First-principles data

free pair of neutral chlorine and arsenic atoms, lowest electronic state found
functional: scalar-relativistic r²SCAN
energy gap between the two lowest electronic configurations found at 0.7 Å: 0.87 eV

free pair of neutral beryllium and tin atoms, lowest electronic state found
functional: scalar-relativistic r²SCAN
energy gap between the two lowest electronic configurations found at 1.4 Å: 0.17 eV
energy gap between the two lowest electronic configurations found at 1.5 Å: 0.14 eV
energy gap between the two lowest electronic configurations found at 1.6 Å: 0.46 eV
energy gap between the two lowest electronic configurations found at 1.8 Å: 0.96 eV
energy gap between the two lowest electronic configurations found at 2 Å: 0.96 eV
energy gap between the two lowest electronic configurations found at 2.2 Å: 0.83 eV

free pair of neutral magnesium and cobalt atoms, lowest electronic state found
functional: scalar-relativistic r²SCAN
energy gap between the two lowest electronic configurations found at 1.4 Å: 0.16 eV
energy gap between the two lowest electronic configurations found at 1.5 Å: 0.13 eV
energy gap between the two lowest electronic configurations found at 1.8 Å: 0.38 eV
energy gap between the two lowest electronic configurations found at 2 Å: 0.25 eV
energy gap between the two lowest electronic configurations found at 2.2 Å: 0.18 eV

free pair of neutral argon and vanadium atoms, lowest electronic state found
functional: scalar-relativistic r²SCAN
energy gap between the two lowest electronic configurations found at 1.5 Å: 0.14 eV
energy gap between the two lowest electronic configurations found at 1.6 Å: 0.23 eV
energy gap between the two lowest electronic configurations found at 1.8 Å: 0.38 eV
energy gap between the two lowest electronic configurations found at 2 Å: 0.50 eV
energy gap between the two lowest electronic configurations found at 2.2 Å: 0.40 eV
energy gap between the two lowest electronic configurations found at 2.4 Å: 0.28 eV